r²SCAN+rVV10 predicts that (H3O)4(SO4)2·9H2O [Cm] has a mean Bader basin volume V_Bader of H of 1.5 Å^3, a mean Bader basin volume V_Bader of S of 3.5 Å^3 and a mean Bader basin volume V_Bader of O of 17.9 Å^3.

r²SCAN predicts that La6Mg2CoRu [Fm-3m] has a mean Bader basin volume V_Bader of La of 30.9 Å^3, a mean Bader basin volume V_Bader of Mg of 44.5 Å^3, a mean Bader basin volume V_Bader of Co of 22.2 Å^3 and a mean Bader basin volume V_Bader of Ru of 27.9 Å^3.

r²SCAN predicts that PdCuAg4 [C2/m] has a mean Bader basin volume V_Bader of Pd of 17.1 Å^3, a mean Bader basin volume V_Bader of Cu of 13.1 Å^3 and a mean Bader basin volume V_Bader of Ag of 16.3 Å^3.

r²SCAN predicts that CuAlW2O8 [P2/c] has a mean Bader basin volume V_Bader of Cu of 9.5 Å^3, a mean Bader basin volume V_Bader of Al of 3.3 Å^3, a mean Bader basin volume V_Bader of W of 9.0 Å^3 and a mean Bader basin volume V_Bader of O of 11.7 Å^3.

r²SCAN+U predicts that Ca3Mn2WO9 [P21/c] has a mean Bader basin volume V_Bader of Ca of 11.3 Å^3, a mean Bader basin volume V_Bader of Mn of 7.8 Å^3, a mean Bader basin volume V_Bader of W of 8.4 Å^3 and a mean Bader basin volume V_Bader of O of 12.7 Å^3.

r²SCAN gives K2Cr2NpS6 [C2/m] a mean Bader basin volume V_Bader of K of 21.7 Å^3, a mean Bader basin volume V_Bader of Cr of 10.0 Å^3, a mean Bader basin volume V_Bader of Np of 18.8 Å^3 and a mean Bader basin volume V_Bader of S of 28.8 Å^3.

r²SCAN gives ScTaFe2 [P4/mmm] a mean Bader basin volume V_Bader of Sc of 10.5 Å^3, a mean Bader basin volume V_Bader of Ta of 14.5 Å^3 and a mean Bader basin volume V_Bader of Fe of 16.8 Å^3.

r²SCAN predicts that LaAu4 [I4/mmm] has a mean Bader basin volume V_Bader of La of 20.5 Å^3 and a mean Bader basin volume V_Bader of Au of 22.1 Å^3.

r²SCAN gives ThNi2H2 [P6/mmm] a mean Bader basin volume V_Bader of Th of 20.1 Å^3, a mean Bader basin volume V_Bader of Ni of 13.6 Å^3 and a mean Bader basin volume V_Bader of H of 4.6 Å^3.

r²SCAN gives MnNi4Ga [C2/m] a mean Bader basin volume V_Bader of Mn of 10.2 Å^3, a mean Bader basin volume V_Bader of Ni of 11.6 Å^3 and a mean Bader basin volume V_Bader of Ga of 11.6 Å^3.

r²SCAN gives LiSr2Pt4Si3 [P-4m2] a mean Bader basin volume V_Bader of Li of 3.2 Å^3, a mean Bader basin volume V_Bader of Sr of 17.0 Å^3, a mean Bader basin volume V_Bader of Pt of 26.1 Å^3 and a mean Bader basin volume V_Bader of Si of 13.9 Å^3.

r²SCAN gives Ho4PdGa12 [Im-3m] a mean Bader basin volume V_Bader of Ho of 16.3 Å^3, a mean Bader basin volume V_Bader of Pd of 20.5 Å^3 and a mean Bader basin volume V_Bader of Ga of 18.7 Å^3.

r²SCAN predicts that ZrNiPtIn [F-43m] has a mean Bader basin volume V_Bader of Zr of 13.2 Å^3, a mean Bader basin volume V_Bader of Ni of 15.1 Å^3, a mean Bader basin volume V_Bader of Pt of 22.6 Å^3 and a mean Bader basin volume V_Bader of In of 16.6 Å^3.

r²SCAN gives YFe2AlC [Cmcm] a mean Bader basin volume V_Bader of Y of 14.0 Å^3, a mean Bader basin volume V_Bader of Fe of 16.8 Å^3, a mean Bader basin volume V_Bader of Al of 10.3 Å^3 and a mean Bader basin volume V_Bader of C of 14.0 Å^3.

r²SCAN+rVV10 gives Tl3MgCl5 [I4/mcm] a mean Bader basin volume V_Bader of Tl of 29.4 Å^3, a mean Bader basin volume V_Bader of Mg of 5.9 Å^3 and a mean Bader basin volume V_Bader of Cl of 31.1 Å^3.

r²SCAN+U gives Li6Co2O7 [P-1] a mean Bader basin volume V_Bader of Li of 2.9 Å^3, a mean Bader basin volume V_Bader of Co of 6.7 Å^3 and a mean Bader basin volume V_Bader of O of 13.6 Å^3.

r²SCAN predicts that Hf3B3C [Cmcm] has a mean Bader basin volume V_Bader of Hf of 12.1 Å^3, a mean Bader basin volume V_Bader of B of 10.2 Å^3 and a mean Bader basin volume V_Bader of C of 14.1 Å^3.

r²SCAN predicts that La2HfPt4Si3 [P-4m2] has a mean Bader basin volume V_Bader of La of 20.6 Å^3, a mean Bader basin volume V_Bader of Hf of 14.1 Å^3, a mean Bader basin volume V_Bader of Pt of 24.0 Å^3 and a mean Bader basin volume V_Bader of Si of 14.0 Å^3.

r²SCAN gives Hf5Co4Pt [P4/mmm] a mean Bader basin volume V_Bader of Hf of 14.0 Å^3, a mean Bader basin volume V_Bader of Co of 17.9 Å^3 and a mean Bader basin volume V_Bader of Pt of 23.0 Å^3.

r²SCAN+rVV10 predicts that MgInF3 [C2/m] has a mean Bader basin volume V_Bader of Mg of 4.4 Å^3, a mean Bader basin volume V_Bader of In of 29.7 Å^3 and a mean Bader basin volume V_Bader of F of 15.0 Å^3.

r²SCAN predicts that Ag7Zn2Al2 [Imm2] has a mean Bader basin volume V_Bader of Ag of 19.1 Å^3, a mean Bader basin volume V_Bader of Zn of 13.6 Å^3 and a mean Bader basin volume V_Bader of Al of 10.3 Å^3.

r²SCAN gives ZrNiRhZn [I-4m2] a mean Bader basin volume V_Bader of Zr of 12.6 Å^3, a mean Bader basin volume V_Bader of Ni of 14.3 Å^3, a mean Bader basin volume V_Bader of Rh of 18.9 Å^3 and a mean Bader basin volume V_Bader of Zn of 12.9 Å^3.

r²SCAN gives Sr2Au4AlGe3 [P-4m2] a mean Bader basin volume V_Bader of Sr of 18.7 Å^3, a mean Bader basin volume V_Bader of Au of 27.0 Å^3, a mean Bader basin volume V_Bader of Al of 10.3 Å^3 and a mean Bader basin volume V_Bader of Ge of 19.1 Å^3.

r²SCAN gives Ac2PH2Cl [P-3m1] a mean Bader basin volume V_Bader of Ac of 24.5 Å^3, a mean Bader basin volume V_Bader of P of 31.4 Å^3, a mean Bader basin volume V_Bader of H of 10.1 Å^3 and a mean Bader basin volume V_Bader of Cl of 27.7 Å^3.